Formula	Space group	System	Theory	Remark	Result
amorphous SiO2 with 4.1 OH per nm²	-	reaction O-H* + O-SiH2(NHtBu)* → (O)2SiH2* + tBuNH2 (later ligand exchange; following O-H* + SiH2(NHtBu)2 → O-SiH2(NHtBu)* + tBuNH2; the grafted Si is bonded to one O of the surface), 1.45 nm² cell	RPBE//r2SCAN+rVV10	r2SCAN+rVV10 missed its lab check on barriers; may be largely strain; one patch of a glass that a learned potential made; the path ends above the lowest product, and the step's own rise may be far lower	overall activation energy, largest rise from any state to a later one, with desorption included 0.68 eV
HfZrO4	Cmmm, no. 65	substitutional rhodium impurity at the zirconium site	hybrid DFT (HSE06)	a charge may not be stable; a further charge may be stable	maximum stable charge state 2 e
amorphous In-Ga oxide (In:Ga = 1:1)	-	O atom (bonded to 3 In; 2.55 Å from the defect) at an O vacancy holding one H (charge -1; as H on metal; the missing O was bonded to 1 In and 2 Ga; nearest metals Ga at 1.6 Å, Ga at 1.6 Å, In at 2.3 Å, In at 3.4 Å and Ga at 3.6 Å)	HSE06 on r2SCAN geometries	such values missed their lab check; a learned potential made the glass; metals trap two of the electrons, and in HSE06 such forms are almost never as stable as charge +1	¹⁷O quadrupolar coupling constant C_Q 3.76 MHz
β-Si3N4	-	substitutional magnesium impurity at the silicon site complexed with silicon on the nitrogen site, charge -2, spin 1/2, on the N site with 3 Si at a mean 1.74 Å, about Cs symmetry, nucleus: Si with 4 N at 1.75 to 1.76 Å, 2.83 Å from the atom with the most spin	hybrid DFT (HSE06)	-	spin-up minus spin-down electron count in the atom's Voronoi cell 0.029 electrons; PAW-sphere s spin population of the atom -0.001 electrons; d-orbital spin population in the atom's PAW sphere 0.005 electrons
VN	P-6m2	Sn migration by the interstitial mechanism	DFT (r2SCAN)	-	net Bader charge of the Sn atom in the transition state 1.28 e; Sn magnetic moment at the saddle point 0 μB; relaxation volume at the saddle point 29.5 Å³; shortest Sn-N interatomic distance at the saddle point 1.91 Å; shortest Sn-V interatomic distance at the saddle point 2.24 Å
Si diffusion along the Σ5 (001) twist grain boundary in fcc Al	-	-	RPBE	the same calculation in r2SCAN missed its lab check	vacancy-mediated migration barrier of substitutional Si on Al sites along [310], as an Si–vacancy pair 0.38 eV; vacancy-mediated migration barrier of substitutional Si on Al sites along [-130], as an Si–vacancy pair 0.29 eV; Si interstitial(cy) migration barrier along [310] 0.42 eV; Si interstitial(cy) migration barrier along [-130] 0.43 eV
amorphous Ga-Zn oxide (Ga:Zn = 1:5)	-	O atom (neighbours Ga at 1.89 Å (which has 4 O), Zn at 1.92 Å (3 O), Zn at 2.15 Å (4 O), Zn at 2.25 Å (5 O)), defect-free, quenched sample 3, 1 eV broadening, energy scale calibrated to ZnO's measured peak	r2SCAN with a full core hole	such values missed their lab check; a learned potential made the glass	O K-edge absorption threshold (taken at a cross-section of 0.25 Mb) 532.17 eV; E_centroid (O K-edge XAS, 528–548 eV) 538.20 eV; photon energy at the only peak of the oxygen K-edge X-ray absorption spectrum 534.0 eV
(Y, P) co-doped TiO2 in the α-PbO2 structure (1 Y and 1 P on Ti sites per 16 f.u.)	-	lowest-energy config. found, stress σ = 0	DFT (PBEsol)	the same calculation in r2SCAN+rVV10 missed its lab check; the rutile cell can't hold a distortion that may lower it; the α-PbO2-type cell is partly reconstructed; these methods wrongly put other TiO2 phases below rutile; the α-PbO2-type cell's phonons weren't tested	total energy referenced to the rutile polymorph -41.5 meV per formula unit
amorphous HfO2 film on amorphous In3GaZn2O8	-	O atom (bonded to 3 Hf at 2.04 to 2.12 Å; 1.3 Å from the defect's centre; 5.4 Å into the amorphous HfO2 from the interface) at an O vacancy (charge +2; 5.5 Å into the amorphous HfO2 from the interface) in a stack	HSE06 ΔSCF	atoms' shifts narrowly missed their lab check; one small model of the interface; includes a wider rearrangement of the stack; atoms move off their sites	O 1s core-level shift (CLS) referenced to the same atom in the defect-free cell 1.11 eV
ZrO2 (Pca2₁) doped with Ce at 12.5% of the cation sublattice	-	Zr28Ce4O64 SQS (one configuration), (001) film strained biaxially by -2%, collective polarization reversal, anions crossing the cation planes, Pbcm-mediated	r2SCAN+rVV10	not checked against measurements	polarization switching barrier 118.6 meV per formula unit; energy offset of the reversed-polarization state from the starting state, without dopant migration -0.2 meV per formula unit; spontaneous polarisation along c, taken as half the switched charge 70.2 μC/cm²
amorphous In-Ga-Zn-O (In:Ga:Zn = 2:1:2)	-	Zn atom (bonded to 4 O at 1.88 to 2.01 Å), no defects, quench #6	r2SCAN with semicore states	such values missed their lab check; a learned potential made the glass	⁶⁷Zn NQCC (C_Q) -18.7 MHz
an extra Y atom in hydrogenated amorphous silicon carbide (SiC:H) with 42% H	-	charge +3, mean over cells' lowest sites	DFT (r2SCAN)	this method missed its lab check; the glass is a bond-switching model	shortest Y–X distance (X = any atom) 2.10 Å
AlSb	F-43m	Sr on Al's site, in the growth that favours it most, with chemical potentials relative to the elements of -2.3 eV for Sr and -0.42 eV for Al	r2SCAN+rVV10 with HSE06 band edges	not converged with the cell's size; not checked against measurements	energy of formation for net charge +1 with the electron chemical potential at the VBM 2.41 eV; energy of formation for net charge -1 with the electron chemical potential at the VBM 3.34 eV; ΔH_f (E_F = E_VBM + E_g/2) 2.46 eV
bare GaAs(110)	-	band of the rock of CH3 bonded to Si (mixed with the antisymmetric Si-C stretch of CH3 bonded to Si; the 2nd highest in wavenumber of 3 such; 2 modes per cell) at the reacting site after the step SiMe3(NMe2) → SiMe3* + NMe2*, 1.4 nm² cell	DFT (PBEsol)	the product may have lower forms	mean harmonic wavenumber weighted by IR intensity 731 cm⁻¹
H/Ge(111) at a coverage of one H on every top-layer Ge atom	-	etch step (*Ge)3GeF + HF(g) + NH3(g) → (*Ge)2GeF2 + *GeH + NH3(g) (HF breaking the Ge-Ge back bond, with NH3 as the proton's relay), 1.25 nm² supercell	HSE06-D3(BJ)//r2SCAN+rVV10	its k-points omit Γ, so the gap may be too wide	computed pre-reaction bandgap of the thin slab with surface states 1.82 eV; energy of the highest occupied state of the initial slab, referenced to vacuum -5.17 eV; lowest unoccupied level of the slab relative to the vacuum level before reaction -3.36 eV; computed electronic gap of the thin product slab (surface states included, no gas-phase products present) 1.89 eV; vacuum-referenced energy of the slab's highest occupied state after reaction and desorption of any volatile product -5.38 eV; lowest unoccupied orbital energy ε_LUMO of the slab relative to E_vac (post-step, any volatile product removed) -3.49 eV
4H-SiC	P6_3mc, no. 186	substitutional vanadium impurity at the silicon site complexed with interstitial hydrogen, 4H polytype, charge -2, spin 1, on the quasi-cubic site of Si, about Cs symmetry, nucleus: Si with 4 C at 1.82 to 1.90 Å, 3.11 Å from the atom with the most spin, mean of 2 alike	hybrid DFT (HSE06)	-	spin-up minus spin-down electron count in the atom's Voronoi cell 0.009 electrons; PAW-sphere s spin population of the atom 0.004 electrons; p contribution to the site's PAW-sphere spin magnetisation 0.005 electrons